Calculated properties

With r2SCAN+rVV10, we obtain for the reaction In(NMe2)* + F* + HNMe2(g) → In(NMe2)2* + HF(g) at a top In atom (originally bonded to 3 O and 3 F) on fluorinated bixbyite In2O3(111) with 3.4 F/nm² (cell area 1.78 nm²) (remark: not checked against measurements; a state may be metastable) a reaction energy for uptake of the ligand of 1.18 eV.
With r2SCAN+rVV10, we obtain for the reaction Hf* + F* + HCl(g) → HfCl* + HF(g) at a top Hf atom (originally bonded to 6 F) on HfF4(100) slab (cell area 1.52 nm²) (remark: not checked against measurements) a reaction energy for uptake of the ligand of 0.24 eV.